Q: What does hybrid DFT (HSE06) give for interstitial Pt in diamond cubic Si (Fd-3m) (charge +1, spin 1/2, about C2h symmetry, nucleus: Si with 4 Si at 2.34 to 2.36 Å, 2.34 Å from the atom with the most spin, mean of 2 alike) (remark: probably depends on the cell's size)?
A: The net spin on the atom (in its Voronoi cell) is 0.005 electrons, the net p spin on the atom (in its PAW sphere) is 0.001 electrons and the net d spin on the atom (in its PAW sphere) is 0.001 electrons.